the Σ9 (221)[1-10] symmetric tilt grain boundary in fcc Al (cutoff 450 eV, 80-site bicrystal, shortest transverse dimension 5.6 Å, GBs spaced 14 Å, strained in tension along the normal at 0 K with transverse lattice vectors frozen) was studied in r2SCAN (remark: not checked against measurements; usually a few % past an instability), where its maximum normal stress in a first-principles tensile test equals 9.4 GPa.

A defect pair of a Zn-on-Al substitution and a C-on-O substitution in corundum (Al2O3) (charge +2, C1 symmetry, local vibrational mode: the highest of 2) was studied in r2SCAN (remark: its lab check passed, but had no case like this), where its harmonic frequency equals 1024 cm⁻¹ and its ω_harm (¹²C → ¹³C at the defect's C) equals 998 cm⁻¹.

Within LAK on r²SCAN geometries, an O atom (bonded to 2 Ga and 1 Zn; 3.74 Å from the defect) at interstitial H (charge -1; as a hydroxyl; nearest metals Ga at 2.4 Å, Zn at 2.5 Å, Ga at 2.8 Å, In at 2.8 Å and Zn at 3.0 Å) in amorphous mixed oxide of indium, gallium and zinc in the atomic proportions 1:4:1 (remark: such values missed their lab check; a learned potential made the glass; metals trap two of the electrons, and in HSE06 such forms are almost never as stable as charge +1) is found to have a C_Q(¹⁷O) of 4.32 MHz.

Within HSE06-D3(BJ), the band of the torsion of OH bonded to Si (mixed with the bend of SeH bonded to Hf; one mode per cell) at the reacting site after the step O-HfCl3* + H2Se → O-HfCl2(SeH)* + HCl (earlier: HfCl4 binds at O-H and loses Cl as HCl) on SiO2(101) (α-cristobalite, 4.9 single silanols/nm²) (supercell cross-section 1.6 nm²) (remark: such values missed their lab check in r2SCAN+rVV10; the product may have lower forms; less sure, as it couples to atoms that were held) is found to have a harmonic vibrational frequency of 584 cm⁻¹.

the gas-phase abstraction Ru(CH2CHCHCH2)(PhEt) + NH2 → Ru(cyclo[C(CHCH3)CHCHCHCHCH])(CH2CHCHCH2) + NH3 (PhEt: ethylbenzene) was studied in PW6B95-D3(BJ)//ωB97X-D3(BJ) (remark: the same calculation in ωB97M-V missed its lab check on activation energies), where its Δ‡H at 298 K (doublet PES, referenced to separated reactants) equals 8.3 kJ/mol.

Within HSE06, a defect pair of an interstitial Li atom and an Au substitutional in Si (total spin moment of 1 μB in the -1 charge state and 0 μB in the -2 charge state) (remark: such energies were too low in their lab check) is found to have a vertical absorption energy for exciting an electron from the defect at charge -2 to the conduction band of 0.13 eV and a vertical emission energy for radiative hole capture at charge state -2 of 1.01 eV.

Within r²SCAN on r²SCAN+rVV10 geometries, a C atom (bonded to 3 H and C) of intact adsorbed EtSH on clean 4H-SiC (11-20) (0.93 nm⁻² coverage) (remark: at best metastable, as a reacted form is lower) is found to have a net Bader charge of the carbon atom in the ground state of 0.01 e, a C Bader charge (core-hole state, incl. hole charge) of -1.08 e and a screening electrons gained by the adsorbate with the core hole (Bader count, which overstates charge transfer) of 0.17.

Within HSE06 on r²SCAN+rVV10 geometries, HfO2 in the orthorhombic Pbcn structure with 6.25% Gd on the cation sublattice and 1.56% charge-compensating vacancies on the O sublattice (polar-phase (001) in-plane lattice, ε∥ = -3%, this phase in its lowest-energy epitaxial orientation, single quasirandom Hf30Gd2O63 supercell) (remark: not checked against measurements; 4f levels left out) is found to have a calculated E_gap (counting any defect levels) of 4.82 eV.

Within PBEsol, La/Ta co-substituted Pca2₁ HfO2 (La on 6.25% of cation sites, Ta on 6.25% of cation sites) (uniform switching through the tetragonal structure, (001) film, ε_biax = -2%, one quasirandom Hf28La2Ta2O64 cell) (remark: not checked against measurements) is found to have an energy barrier for polarization reversal of 58.6 meV per formula unit, an end-point energy difference of the switching path (final minus initial) at fixed dopant arrangement of -6.6 meV per formula unit and a spontaneous polarization Ps (half the switched charge along c) of 57.4 μC cm⁻².

an intermediate of the gas-phase oxidative addition Rh(Me-amd)(CO) + H2S → RhH(Me-amd)(SH)(CO) (singlet, with both the old and the new bonds; Me-amd: N,N'-dimethylacetamidinate) was studied in PW6B95-D3(BJ)//ωB97X-D3(BJ) (remark: not checked against measurements), where its H − H(separated reactants) at 298 K equals -100.0 kJ/mol.

Within HSE06 ΔSCF on r²SCAN+rVV10 geometries, a surface In atom (bonded to 3 As, and to F of the adsorbate; 0.5 Å below the adsorbate-free surface's top heavy atom) beside reacted SF6 (split into F3S (with no bond to the surface), F (on In), F (on As) and F (on Ga)) on bare In0.5Ga0.5As(110) (coverage 0.69 per nm²) (remark: its lab check passed, but had no case like this; the alloy is an ordered stand-in; its calibration, in a metal, may not carry over; other products may be lower) is found to have an In 3d5/2 core ionization energy (relative to the vacuum level of the surface with no adsorbate, calibrated using one experimental peak) of 449.34 eV.

Within HSE06 on r²SCAN geometries, an O atom (bonded to 2 In and 1 Ga; 2.70 Å from the defect) at interstitial H (charge -1; as H on metal; nearest metals In at 1.8 Å, Ga at 2.9 Å, Ga at 3.0 Å, Ga at 3.2 Å and Ga at 3.3 Å) in amorphous indium gallium oxide with an atomic In:Ga ratio of 1:1 (remark: such values missed their lab check; a learned potential made the glass; usually not the lowest form at this charge) is found to have a C_Q(¹⁷O) of 5.82 MHz.